Simulation summary

Task: estimate the PBE+D3(BJ) result for ordered Al1.5Ga0.5O3 [R-3] (ordered, space group R-3, 29% unlike pairs) (remark: doubtful: it includes the strain energy of another functional's geometry).
Answer: relative energy vs. R3 ordering 1.742 meV/atom